Simulation summary

α-alumina, Ca at the Al position, charge +1, spin 1, about C1 symmetry, nucleus: Al with 6 O at 1.80 to 2.12 Å, 2.12 Å from the atom with the most spin
functional: PBEsol on HSE06 geometries
²⁷Al nuclear quadrupole coupling constant (NQCC): -6.83 MHz
Voronoi atomic spin population ρ: -0.002 electrons

AlN (aluminum nitride), Li at the Al position complexed with Li at the Al position, charge -1, spin 1/2, about C1 symmetry, nucleus: Al with 4 N at 1.85 to 1.95 Å, 1.95 Å from the atom with the most spin
functional: DD-PBE0 on HSE06 geometries
remark: the ground state is unsure
²⁷Al nuclear quadrupole coupling constant (NQCC): 11.5 MHz
Voronoi atomic spin population ρ: 0.003 electrons